DFT results

Within DD-PBE0, a substitutional nitrogen impurity (N_O) in an amorphous oxide of Ga and Zn in the atomic ratio 5:1 (at the oxygen site whose three bonds to gallium measured 1.87, 1.93 and 1.95 Å before defect formation) (remark: a learned potential made the glass; not checked against measurements, and a related check on crystals missed; a single hole may be bound too weakly; one site in one model) is found to have an effective electron correlation energy (U) of 0.11 eV. An aluminum-on-zirconium antisite in cubic Al₃Zr [Pm3̄m] was studied in PBEsol + dilute-defect thermodynamics (remark: not checked against measurements), where its effective formation energy at 300 °C in the stoichiometric crystal equals 1.58 eV, its effective formation energy at 300 °C with 0.2 at.% excess Al equals 0.56 eV and its effective formation energy at 300 °C with 0.2 at.% excess Zr equals 2.43 eV. Within HSE06 ΔSCF on r2SCAN geometries, an In atom (neighbours O at 2.03, 2.07, 2.11, 2.23 and 2.40 Å; nearest metal Ga at 3.02 Å) in amorphous InGaZnO4 of low density (4.75 g/cm³) (defect-free, quenched sample 1) (remark: not checked against measurements; a learned potential made the glass) is found to have an In 3d core-level binding energy shift relative to the In average in the defect-free film of -0.03 eV. an adatom of S on free-standing monolayer GaS was studied in HSE06 (remark: the same atoms are lower as another defect; a charge is only barely stable; such values missed their lab check), where its acceptor ionization energy (0/-1) equals 3.17 eV, its (0/-1) defect level below the bottom of the conduction band equals 0.07 eV and its (0/-1) transition level referenced to vacuum equals -3.61 eV. polar Pca2₁ ZrO₂ with cation-site Gd and anion-site F fractions of 6.25% and 3.12% respectively (stress-free cell, one SQS of composition Zr₃₀Gd₂O₆₂F₂, uniform +P to -P reversal, polar ↔ spacer layers) was studied in LDA (remark: the same calculation in r2SCAN+rVV10 missed its lab check; real films switch at far lower fields), where its homogeneous-switching coercive field from the path's steepest slope, forward equals 8.7 MV/cm and its intrinsic coercive field from max. dE/dP along the path, backward switching equals 5.3 MV/cm. Within HSE06, a Si dangling bond (backed by three Si, a centre of the Pb family) near the interface of Si(001) surface covered with Si₂N₂O (0.8 Å into the Si from interface 1, total charge -1, reaction: Si-H + H in a bond of the channel → bare Si + H2) (remark: one path at one site in one model; the bonds that change differ from those named; this method missed its lab check) is found to have an energy of the initial state relative to the neutral dangling bond alone, H2 in the gas and an electron at the conduction edge of Si of 0.12 eV, an energy of the transition state relative to the neutral dangling bond alone, H2 in the gas and an electron at the conduction edge of Si of 1.20 eV and an energy of the final state relative to the neutral dangling bond alone, H2 in the gas and an electron at the conduction edge of Si of 0.88 eV. The reaction O-H* + HfI4 → O-HfI3* + HI at a full inhibitor layer of trimethoxy(propyl)silane (bound by Si(nPr)(OMe)3 + H* → SiC5H13O2* + CH4O; 2.8 per nm²) on amorphous SiO₂ with 4.1 OH/nm² (1.45 nm² supercell, gas pressure 10 Pa) was studied in transition-state theory on rev-vdW-DF2//r2SCAN+rVV10 (remark: not checked against measurements; one patch of a glass that a learned potential made; the slab has a lower form; with estimated vibrations), where its activation energy for reaction out of the adsorbed state from the Arrhenius equation at 250 °C equals 1.93 eV, its lg(k/s⁻¹) for the reaction starting from the adsorbed state, 250 °C equals -5.6, its log10 k_r (reverse reaction, k_r in s⁻¹) at 250 °C equals 12.4 and its base-10 logarithm of the reactive sticking coefficient, 250 °C equals -20.1. CCC(a) → C2(a) + C(a) on the ruthenium (101̄5) surface was studied in rev-vdW-DF2 (remark: this method missed its lab check), where its forward barrier E_a,fwd, referenced to the adsorbed reactant equals 0.94 eV. the reaction CH2C(O)O* → CHC(O)O* + H* on Mo(321) was studied in r2SCAN+rVV10//rev-vdW-DF2 (remark: the same calculation in rev-vdW-DF2 missed its lab check), where its forward barrier E_a,fwd, referenced to the adsorbed reactant equals 0.62 eV. Within a collision-limit estimate on ωB97M(2)//PBE0-D3(BJ), the gas-phase reaction ScCp2(NEtMe) → ScCp2 + NEtMe (remark: not checked against measurements) is found to have an upper bound on log10(k∞/s⁻¹) at 200 °C of -15.1, an upper bound on log10(k∞/s⁻¹) at 300 °C of -8.9 and an upper bound on log10(k∞/s⁻¹) at 400 °C of -4.5. the reaction Cu(hfac)(cod)* + O* → Cu(CF3C(O)CC(CF3)O)(cod)* + OH* on Cu(111) (cod: 1,5-cyclooctadiene, hfac: hexafluoroacetylacetonate) was studied in r2SCAN+rVV10//rev-vdW-DF2 (remark: this method puts whole depositions too far uphill), where its ΔE_rxn (species adsorbed separately) equals -0.53 eV. the product complex of the gas-phase reaction Al(CH3CH(CH3)O)(CH3)2 + Si(NH2)4 → Al(CH3CH(CH3)O)(CH3)(NH2) + Si(CH3)(NH2)3 (singlet; second reactant: a molecular model of an amino group; surface modeled: silicon nitride) was studied in PW6B95-D3(BJ)//ωB97X-D3(BJ) (remark: not checked against measurements), where its enthalpy minus the summed enthalpies of the isolated reactants, all at 298 K equals -128.9 kJ mol⁻¹. Within r2SCAN, a Zn atom (bonded to 5 O; 3.62 Å from the defect) at interstitial H (charge -1; as a hydroxyl; nearest metals In at 2.4 Å, In at 2.6 Å, In at 2.6 Å, Ga at 2.7 Å and In at 3.0 Å) in amorphous In-Ga-Zn oxide (In:Ga:Zn = 5:1:3) (remark: not checked against measurements; a learned potential made the glass; the structure isn't a minimum in HSE06; it may ionize in a larger cell; metals trap two of the electrons, and in HSE06 such forms are almost never as stable as charge +1; without the cell's charged background, about 0.2 eV higher per unit of positive charge; with the core hole its sign may differ) is found to have a Zn 1s binding energy shift without final-state effects, relative to the Zn average in the defect-free film of -0.12 eV and an initial-state chemical shift of the Zn 1s XPS binding energy from the same atom's defect-free value of -0.01 eV. the electron-impact fragmentation of IrOI₂ gas into the cation IrI₂⁺ and the atomic anion O⁻ was studied in PBE0-D3(BJ)//ωB97X-D3(BJ) (remark: not checked against measurements; a ground state's spin is unsure), where its thermochemical threshold E_th(0 K) equals 11.93 eV. the gas-phase reaction Co(dmp)2 → Co(dmp) + dmp (dmp: 3-dimethylaminopropyl) was studied in r2SCAN-D4//PBE0-D3(BJ) (remark: not checked against measurements; a ground state's spin is unsure), where its BDE at 298 K equals 305.0 kJ mol⁻¹. Within r2SCAN, an interstitial O₂ molecule in amorphous In-Ga-Zn oxide (In:Ga:Zn = 1:4:1) (charge -2, as a peroxide ion, with O bonded to Ga at 1.88 Å, Ga at 2.23 Å, and O bonded to Ga at 1.95 Å, In at 2.24 Å) (remark: a learned potential made the glass) is found to have an O–O bond distance of 1.463 angstrom, a highest harmonic wavenumber of the defect with the host atoms frozen of 931 cm^-1 and a mean Bader charge on those oxygen atoms of -0.73 e. The reaction Ru(tmm)(CO)3 → Ru(tmm)(CO)2* + CO (Ru(tmm)(CO)3 = tricarbonyl(trimethylenemethane)ruthenium) at a full inhibitor layer of ethanol (bound by EtOH + OH* → C2H5O* + H2O; 5.4 per nm²) on amorphous Al₂O₃ with 7.2 OH/nm² (1.11 nm² supercell) was studied in r2SCAN+rVV10 (remark: not checked against measurements; from a constrained structure, not a true saddle; one patch of a glass that a learned potential made; the slab has a lower form), where its transition-state level, with the zero of energy at the separated reactants equals 4.25 eV, its activation barrier relative to the adsorbed state equals 4.82 eV and its change in transition-state energy on inhibition, inhibited minus uninhibited, most favourable site on each surface equals 3.46 eV. Within PBE0-D3(BJ), gaseous BH2OCH(CH2N(CH3)2)(CH3) is found to have a shortest carbon-carbon distance of 1.510 angstrom, a d_max(C-C) of 1.55 angstrom, a minimum C-N distance of 1.460 angstrom and a r_max(C–N) of 1.49 angstrom. Within r2SCAN with HSE06 band edges, a silver atom occupying a tin lattice site in inverse spinel Zn₂SnO₄ [P4₁22] is found to have a zero-phonon line (ZPL) for hole capture at q = -1 of 1.90 eV, a d_FC (hole capture, initial charge state -1) of 0.68 eV, an average phonon energy for hole capture in charge state -1 of 42 meV, a lower limit on the Huang–Rhys factor for hole capture by a center of charge -1 of 15.9, a classical NMP hole-capture barrier (initial charge state -1) of 0.55 eV and a luminescence band width at 300 K for capture of a hole by the defect with charge -1 of 0.49 eV. Within HSE06, the complex formed by an oxygen atom occupying a nitrogen lattice site and a missing nitrogen atom in β-Si₃N₄ (charge -1, spin 1/2, on the N site with 3 Si at a mean 1.73 Å and the N site with 3 Si at a mean 1.74 Å, about Cs symmetry, nucleus: N with 3 Si at 1.72 to 1.90 Å, 1.9 Å from the atom with the most spin, mean of 2 alike) is found to have an isotropic part of the nitrogen-14 hyperfine tensor of 4.09 MHz, a ¹⁴N dipolar HFCC A_dip (A∥ = A_iso + 2A_dip) of 1.80 MHz, a C_Q(¹⁴N) of -2.31 MHz, a quadrupolar asymmetry parameter η_Q of 0.33, a site spin magnetisation (Voronoi-cell integration) of 0.042 electrons and a N_s↑ − N_s↓ in the atom's PAW sphere of 0.002 electrons. gaseous WF6 (10 Pa in 100 Pa of N2) was studied in unimolecular rate theory on CCSD(T)//PBE0-D3(BJ) (remark: the same calculation in ωB97M-V missed its lab check on main-group rates), where its log10 of the upper-bound overall first-order rate of one-step unimolecular decomposition in s⁻¹ at 100 °C equals -49.7, its log10 of the upper-bound overall first-order rate of one-step unimolecular decomposition in s⁻¹ at 200 °C equals -35.2, its log10 of the upper-bound overall first-order rate of one-step unimolecular decomposition in s⁻¹ at 300 °C equals -25.7 and its log10 of the upper-bound overall first-order rate of one-step unimolecular decomposition in s⁻¹ at 400 °C equals -19.1. Within optB88-vdW//rev-vdW-DF2, an adlayer of NO on Si-terminated Mo3Si(110) (1.35 nm² cell) (remark: not checked against measurements; at best metastable in rev-vdW-DF2; a forced packing, past saturation) is found to have a ΔE_ads per adsorbate (mean, 17.7 nm^-2, negative = exothermic) of -1.10 eV. Within PBEsol, vacancy-compensated Ca-doped wurtzite AlN (Ca on 18.8% of cation sites, vacancies on 6.25% of N sites) (zero stress, one Al₃₉Ca₉N₄₅ special quasirandom structure (SQS), single-domain) (remark: not checked against measurements) is found to have an elastic stiffness coefficient c11 (Voigt notation) of 256 GPa, an elastic stiffness coefficient c12 (Voigt notation) of 121 GPa, an elastic stiffness coefficient c13 (Voigt notation) of 93 GPa, an elastic stiffness coefficient c33 (Voigt notation) of 198 GPa and an elastic stiffness coefficient c44 (Voigt notation) of 82 GPa. A tantalum interstitial defect in rhombohedral YOF (each chemical potential set to the energy per atom of the pure element) was studied in HSE06 (remark: a lower state may be missing; an unsure finite-size correction; a hybrid suits this metal reservoir poorly; not checked against measurements), where its formation energy (charge +5, Fermi level at VBM) equals -11.08 eV.